Task: estimate the HSE06 result for CGeSi4Sn2 in P1 (Cm ordering, 67% unlike pairs) (remark: doubtful: it includes the strain energy of another functional's geometry).
Answer: energy per atom referenced to the Cm-ordered phase with 100% unlike pairs -0.479 meV/atom

Q: What does B1WC give for Rb4ZnCdGeSn in Cm (Cm order with 67% unlike pairs) (remark: doubtful: it includes the strain energy of another functional's geometry)?
A: The energy per atom referenced to the Cm-ordered phase with 100% unlike pairs is 0.922 meV/atom.

Q: What does HSE06 give for Ag3AuZn in P1 (remark: doubtful: it includes the strain energy of another functional's geometry)?
A: The energy per atom referenced to the Cm-ordered phase with 100% unlike pairs is 15.00 meV/atom.

Task: estimate the LDA result for AgLi2S3SeTa in P1 (remark: doubtful: it includes the strain energy of another functional's geometry).
Answer: energy per atom referenced to the Cm-ordered phase with 100% unlike pairs 201.0 meV/atom

Task: estimate the LDA result for CsIBr in C2/m (C2/m order with 50% unlike pairs) (remark: doubtful: it includes the strain energy of another functional's geometry).
Answer: energy per atom referenced to the Cm-ordered phase with 100% unlike pairs -65.95 meV/atom

Task: estimate the HSE06 result for CMoSi2TiY2 in P1 (remark: doubtful: it includes the strain energy of another functional's geometry).
Answer: energy per atom referenced to the Cm-ordered phase with 100% unlike pairs -6.503 meV/atom